Simulation summary

Y<sub>2</sub>RhSi<sub>2</sub> (100) (P4/mbm) (t<sub>film</sub> = 13.0 Å) was studied in r2SCAN, where its mean nearest-neighbour distance equals 2.668 Å, its slab thickness between the outermost nuclei equals 12.13 Å and its shortest interatomic distance equals 2.471 Å.
Within HSE06, La2Pd3AuP4 (C222) is found to have a near-Fermi-level density of states (DOS, window half-width ≈ 0.4 eV) of 0.261 states/eV per atom.
Bismuth at a substitutional site (Bi<sub>Na</sub>) in Na (Im-3m) (on 1 of 32 sublattice sites) was studied in r2SCAN+SOC (remark: doubtful: the k-mesh, or the interpolation on it, may be too coarse), where its near-Fermi-level density of states (DOS, window half-width ≈ 0.4 eV) equals 0.466 states/eV per atom.
Heusler GdPd<sub>2</sub>In (110) (t<sub>film</sub> = 7.1 Å) was studied in r2SCAN, where its E<sub>vac</sub> − E<sub>F</sub> equals 3.50 eV.
The (100) surface of PbSnSe2 (P4/nmm) (8.7 Å film) was studied in rev-vdW-DF2, where its E<sub>vac</sub> − E<sub>CBM</sub> equals 3.79 eV.
Within HSE06, the (101) surface of Tl2SeI4 (I4/mmm) (5.9 Å film) is found to have a calculated band gap of 2.32 eV.
NbNiGe (100) (Pnma) (t<sub>film</sub> = 6.2 Å) was studied in LDA, where its near-Fermi-level density of states (DOS, window half-width ≈ 0.2 eV) equals 1.186 states/eV per atom.
Within r2SCAN+rVV10, Mn<sub>2</sub>CrGeS<sub>6</sub> (R3) is found to have a near-Fermi-level density of states (DOS, window half-width ≈ 0.4 eV) of 0.303 states/eV per atom, a DOS spin polarization near E<sub>F</sub> of 45.82 % and a largest local magnetic moment (spin contribution) of 3.904 μ_B.
Pb substituting for Sn in La9AlSn2 (P4/mmm) (1 in 4) was studied in r2SCAN+SOC, where its substitution energy equals 0.22 eV.
A silver-on-sodium substitution (Ag<sub>Na</sub>) in K<sub>2</sub>Na<sub>2</sub>SeTe (P4mm) (on 1 of 8 sublattice sites) was studied in DD-RSH-CAM+SOC, where its calculated largest energy gap near the Fermi level equals 3.192 eV and its calculated energy separation between the highest filled and lowest empty states equals 3.192 eV.
Within r2SCAN, NiAuSn<sub>4</sub> (101) (P4/mmm) (t<sub>film</sub> = 3.7 Å) is found to have a near-Fermi-level density of states (DOS, window half-width ≈ 0.2 eV) of 0.572 states/eV per atom.
Within HSE12s, Pd<sub>7</sub>Ag<sub>6</sub> (10-11) (R-3m) (t<sub>film</sub> = 4.4 Å) is found to have a near-Fermi-level density of states (DOS, window half-width ≈ 0.2 eV) of 0.405 states/eV per atom.
SrPt<sub>2</sub>ZnGe (100) (I-4m2) (t<sub>film</sub> = 8.7 Å) was studied in r2SCAN, where its E<sub>vac</sub> − E<sub>F</sub> equals 3.76 eV.
A neutral missing phosphorus atom (v<sub>P</sub>) (site 3 of 3) in In<sub>6</sub>P<sub>3</sub>AsSb<sub>2</sub> (Pm) (24-atom supercell, elemental reference states) was studied in r2SCAN, where its E<sub>form</sub> equals 2.38 eV.
Within r2SCAN, Nb substituting for Zn in ilmenite-type ZnSnO3 (R-3) (1 in 8) is found to have a substitution energy of 0.03 eV.
A neutral Pt vacancy in Fe2Co3Pt (P4/mmm) (24-atom cell) was studied in r2SCAN, where its average nearest-neighbor outward relaxation at the defect site equals -0.043 Å and its maximum host-atom displacement equals 0.078 Å.